Calculated properties

r²SCAN gives IrTe2 [C2/m] an elastic constant C46 of 3.4 GPa.

r2SCAN+rVV10 gives SrY2Te4 [P2/m] an elastic constant C44 of 23.0 GPa, an elastic constant C55 of 27.1 GPa, an elastic constant C66 of 25.3 GPa, an elastic constant C15 of -12.9 GPa, an elastic constant C25 of 8.9 GPa and an elastic constant C35 of -2.0 GPa.

r²SCAN predicts that KLa2NbO6 [#12] has an elastic constant C44 of 43.5 GPa, an elastic constant C55 of 38.6 GPa, an elastic constant C66 of 35.5 GPa, an elastic constant C15 of 3.1 GPa, an elastic constant C25 of -4.3 GPa and an elastic constant C35 of 3.2 GPa.

r2SCAN+rVV10 gives BiAuS2 [Cm] an elastic constant C46 of 3.3 GPa.

r²SCAN gives La4CoRh [C2/m] an elastic constant C44 of 15.6 GPa, an elastic constant C55 of 14.4 GPa, an elastic constant C66 of 10.0 GPa, an elastic constant C15 of -5.8 GPa, an elastic constant C25 of 2.9 GPa and an elastic constant C35 of -8.4 GPa.

r²SCAN gives Sc2Ru3In [#65] an elastic constant C11 of 255 GPa, an elastic constant C12 of 115 GPa, an elastic constant C13 of 123 GPa, an elastic constant C22 of 245 GPa, an elastic constant C23 of 120 GPa and an elastic constant C33 of 246 GPa.

r²SCAN gives La3MnGa3 [#12] an elastic constant C44 of 42.9 GPa, an elastic constant C55 of 18.7 GPa, an elastic constant C66 of 31.9 GPa, an elastic constant C15 of -2.0 GPa, an elastic constant C25 of 1.1 GPa and an elastic constant C35 of -1.9 GPa.

r²SCAN predicts that LaAu2Al5 [#71] has an elastic constant C11 of 165 GPa, an elastic constant C12 of 71.2 GPa, an elastic constant C13 of 61.2 GPa, an elastic constant C22 of 169 GPa, an elastic constant C23 of 65.5 GPa and an elastic constant C33 of 191 GPa.

r2SCAN+U predicts that MnPO4 [C2/c] has an elastic constant C46 of 19.9 GPa.

r²SCAN gives BaIn2O4 [#62] an elastic constant C11 of 216 GPa, an elastic constant C12 of 82.0 GPa, an elastic constant C13 of 99.0 GPa, an elastic constant C22 of 266 GPa, an elastic constant C23 of 102 GPa and an elastic constant C33 of 211 GPa.

r²SCAN predicts that SrFe2AsN [#63] has an elastic constant C44 of 71.0 GPa, an elastic constant C55 of 85.4 GPa and an elastic constant C66 of 64.4 GPa.

r²SCAN gives BaRu4P12 [#204] an elastic constant C11 of 291 GPa, an elastic constant C12 of 99.9 GPa and an elastic constant C44 of 111 GPa.

r²SCAN gives LaCuZn2Ga [Imm2] an elastic constant C44 of 48.1 GPa, an elastic constant C55 of 50.7 GPa and an elastic constant C66 of 20.7 GPa.

r²SCAN predicts that MgV4S8 [#2] has an elastic constant C44 of 27.2 GPa, an elastic constant C55 of 23.0 GPa, an elastic constant C66 of 60.6 GPa, an elastic constant C14 of 2.4 GPa, an elastic constant C15 of 0.6 GPa and an elastic constant C16 of 0.1 GPa.

r²SCAN gives Pd8Pt2Te [#12] an elastic constant C46 of -9.3 GPa.

r²SCAN predicts that Sr3CuRhO6 [#15] has an elastic constant C46 of -5.0 GPa.

r²SCAN gives Zr3AgGa3 [C2/m] an elastic constant C44 of 89.2 GPa, an elastic constant C55 of 69.3 GPa, an elastic constant C66 of 80.4 GPa, an elastic constant C15 of 4.8 GPa, an elastic constant C25 of -1.4 GPa and an elastic constant C35 of -0.5 GPa.

r2SCAN+rVV10 gives C16H30N4O2S2 [P-1] an elastic constant C44 of 6.5 GPa, an elastic constant C55 of 5.9 GPa, an elastic constant C66 of 5.4 GPa, an elastic constant C14 of -2.5 GPa, an elastic constant C15 of -1.1 GPa and an elastic constant C16 of -0.4 GPa.

r²SCAN predicts that BaAgAu [P-6m2] has an elastic constant C11 of 82.9 GPa, an elastic constant C12 of 51.9 GPa, an elastic constant C13 of 28.3 GPa, an elastic constant C33 of 47.2 GPa and an elastic constant C44 of 20.2 GPa.

r²SCAN predicts that VRu2Zn [#123] has an elastic constant C11 of 372 GPa, an elastic constant C12 of 181 GPa, an elastic constant C13 of 190 GPa, an elastic constant C33 of 294 GPa, an elastic constant C44 of 97.9 GPa and an elastic constant C66 of 132 GPa.

r²SCAN predicts that Rb4Nb2Si8O23 [#2] has an elastic constant C11 of 129 GPa, an elastic constant C12 of 15.9 GPa, an elastic constant C13 of 48.7 GPa, an elastic constant C22 of 80.4 GPa, an elastic constant C23 of -9.6 GPa and an elastic constant C33 of 133 GPa.

r²SCAN gives TmNiSi2 [#63] an elastic constant C11 of 201 GPa, an elastic constant C12 of 101 GPa, an elastic constant C13 of 73.8 GPa, an elastic constant C22 of 215 GPa, an elastic constant C23 of 122 GPa and an elastic constant C33 of 235 GPa.

r²SCAN predicts that Mn2Al9 [P21/c] has an elastic constant C46 of -14.7 GPa.

r²SCAN gives Pb3O(OH)2I2 [C2/m] an elastic constant C46 of -0.9 GPa.

r2SCAN+rVV10 predicts that Ba2GaSnN [#11] has an elastic constant C11 of 86.5 GPa, an elastic constant C12 of 24.7 GPa, an elastic constant C13 of 27.9 GPa, an elastic constant C22 of 92.5 GPa, an elastic constant C23 of 23.5 GPa and an elastic constant C33 of 61.0 GPa.

r2SCAN+rVV10 gives BaSrNi [#11] an elastic constant C44 of 4.0 GPa, an elastic constant C55 of 1.6 GPa, an elastic constant C66 of 8.4 GPa, an elastic constant C15 of 3.2 GPa, an elastic constant C25 of 3.4 GPa and an elastic constant C35 of -2.8 GPa.

r²SCAN predicts that NdMn12 [#119] has an elastic constant C11 of 169 GPa, an elastic constant C12 of -2.9 GPa, an elastic constant C13 of 31.8 GPa, an elastic constant C33 of 125 GPa, an elastic constant C44 of 61.7 GPa and an elastic constant C66 of 40.1 GPa.

r2SCAN+rVV10 gives LaCuBi2 [#129] an elastic constant C11 of 111 GPa, an elastic constant C12 of 47.5 GPa, an elastic constant C13 of 49.6 GPa, an elastic constant C33 of 79.6 GPa and an elastic constant C66 of 46.9 GPa.

r²SCAN gives Sc11Nb3O24 [#1] an elastic constant C24 of -12.9 GPa, an elastic constant C25 of 21.8 GPa, an elastic constant C26 of 10.4 GPa, an elastic constant C34 of -3.4 GPa, an elastic constant C35 of -23.5 GPa and an elastic constant C36 of -20.0 GPa.

r²SCAN gives Sc6Co5Ru [#71] an elastic constant C44 of 62.9 GPa, an elastic constant C55 of 80.7 GPa and an elastic constant C66 of 63.3 GPa.

r²SCAN predicts that Zn2Ga5Al4 [#2] has an elastic constant C44 of 7.5 GPa, an elastic constant C55 of 5.9 GPa, an elastic constant C66 of 7.8 GPa, an elastic constant C14 of 0.2 GPa, an elastic constant C15 of 0.8 GPa and an elastic constant C16 of 0.3 GPa.

r²SCAN predicts that Zn6Ga2Al [#2] has an elastic constant C45 of -0.3 GPa, an elastic constant C46 of -0.5 GPa and an elastic constant C56 of 18.5 GPa.